DFT results

crystal & symmetry & theory & result \\
\hline
monoclinic ordered Ba0.75Sr0.25Pb & No. 8 & r2SCAN & density of states within about 0.4 eV of the Fermi level 0.414 states/eV per atom \\
monoclinic Li3Al2GaO6 & No. 12 & PBEsol & mean distance from Ga to its 6 nearest neighbours 2.018 Å; mean distance from Al to its 6 nearest neighbours 1.969 Å \\